α-cristobalite SiO2(101) surface with 4.9 single silanols/nm², etch step (*O)SiF3 + HF(g) + NH3(g) → *OH + NH3(g) + SiF4(g) (HF breaking the last Si-O back bond, with NH3 as the proton's relay), cell area 1.63 nm² by RPBE//r²SCAN+rVV10 (remark: r2SCAN+rVV10 missed its lab check on barriers; a barrierless path may exist; a higher saddle may lie on the way; a lower path may exist; a proton is already shared or passed in the adsorbed state; the saddle covers only a later part of the step) -> E(TS) − E(adsorbed reactants) 0.55 eV, maximum energy increase from any state to any later state along the reaction path, counting desorption 0.70 eV